First-principles data

Crystal  Functional  Remark  Result
isolated Cu(ads) at step B (triangular microfacet) of Ag(111)  transition-state theory on RPBE with r2SCAN+rVV10's prefactor  the same calculation in r2SCAN+rVV10 missed its lab check on barriers; only a scale, as the barrier is under 3 kT  k_terrace per path for hopping (T = 25 °C) 1.3e+11 s⁻¹; k_terrace per path for hopping (T = 100 °C) 2.3e+11 s⁻¹; k_terrace per path for hopping (T = 250 °C) 4.3e+11 s⁻¹; k_terrace per path for hopping (T = 400 °C) 6.1e+11 s⁻¹
isolated Sb(ads) at step B (triangular microfacet) of Ti(0001)  transition-state theory on PBEsol  the same calculation in r2SCAN+rVV10 missed its lab check on barriers; the program warned about an electronic state; only a scale, as the barrier is under 3 kT  k_terrace per path for hopping (T = 100 °C) 1.1e+11 s⁻¹; k_terrace per path for hopping (T = 250 °C) 2.5e+11 s⁻¹; k_terrace per path for hopping (T = 400 °C) 3.9e+11 s⁻¹
isolated Ti(ads) at step B (triangular microfacet) of Rh(111)  transition-state theory on r2SCAN+rVV10 with PBEsol's prefactor  this method missed its lab check on barriers; the slab's magnetism may be an artefact  k_terrace per path for hopping (T = 25 °C) 1.7e+07 s⁻¹; k_terrace per path for hopping (T = 100 °C) 1.9e+08 s⁻¹; k_terrace per path for hopping (T = 250 °C) 3e+09 s⁻¹; k_terrace per path for hopping (T = 400 °C) 1.4e+10 s⁻¹
isolated Ag(ads) at step B (triangular microfacet) of Pd(111)  transition-state theory on RPBE with PBEsol's prefactor  the same calculation in r2SCAN+rVV10 missed its lab check on barriers; the slab's magnetism may be an artefact; only a scale, as the barrier is under 3 kT  k_terrace per path for hopping (T = 25 °C) 1e+11 s⁻¹; k_terrace per path for hopping (T = 100 °C) 1.7e+11 s⁻¹; k_terrace per path for hopping (T = 250 °C) 3.1e+11 s⁻¹; k_terrace per path for hopping (T = 400 °C) 4.3e+11 s⁻¹